* InSiP in R3m: r²SCAN ΔH_f -0.2 eV/atom
* Zr₈Co₂FeNi in P422: PET-OMat-S (machine-learned potential) ΔH_f -0.2 eV/atom
* Pb4SSeTe2 in R3m: AM05 (remark: doubtful: it includes the strain energy of another functional's geometry) ΔH_f -0.3 eV/atom
* Na4BeAs2 in R-3m: r2SCAN+D3(BJ) (remark: doubtful: it includes the strain energy of another functional's geometry) ΔH_f -0.5 eV/atom
* HfNb₅C₃N₃ in P3m1: HSE (remark: doubtful: it includes the strain energy of another functional's geometry) ΔH_f -1.0 eV/atom
* MgIn2HfO6 in R3: MACE-MPA-0 (machine-learned potential) ΔH_f -2.5 eV/atom
* SrThBr₆ in R3̄: PET-MAD-S 1.6 (machine-learned potential) ΔH_f -2.3 eV/atom
* Hf₃Pd₃CuAu₂In₃ in Imm2: LDA (remark: doubtful: it includes the strain energy of another functional's geometry) ΔH_f -0.6 eV/atom